DFT results

DFT-r2SCAN gives Br trapped at a vacancy of Si in hexagonal VSi2 (space group P6222) (Br next to 5 V and 9 Si) a vibrational energy ħω of Br in the fixed host (lowest of three modes) of 25 meV, a vibrational energy ħω of Br in the fixed host (middle of three modes) of 25 meV and a vibrational energy ħω of Br in the fixed host (highest of three modes) of 27 meV.